Computed values

Compound, Symmetry, Method, Relative increase in electrical resistivity with temperature at room temperature [% per K], Specific electrical resistance at 77 K [μΩ·cm], "ρ_wire (8 nm, 300 K, best of three axes) [μΩ·cm]", Current-weighted average electron MFP ⟨ℓ⟩ at room temperature [nm], Drude relaxation time at room temperature [fs], "κ_e (Wiedemann–Franz, 300 K) [W/mK]"
Au2 Mg3 Pt1, No. 123, r2SCAN, 0.34, 1.5, 15, 16, 12, 110